DFT results

Task: estimate the r2SCAN meta-GGA result for an O atom (bonded to 3 Ga at 1.88 to 1.94 Å) in a-Ga-Zn-O (cation ratio Ga:Zn = 5:1) (defect-free, quenched sample 3) (remark: such values missed their lab check; a learned potential made the glass).
Answer: quadrupole coupling C_Q of ¹⁷O 5.49 MHz and field-gradient asymmetry η 0.12

Task: estimate the HSE06 on r2SCAN geometries result for an O atom (bonded to 3 Ga at 1.81 to 1.86 Å) in amorphous-phase Ga2O3 (defect-free, quenched sample 7) (remark: such values missed their lab check; a learned potential made the glass).
Answer: quadrupole coupling C_Q of ¹⁷O 5.53 MHz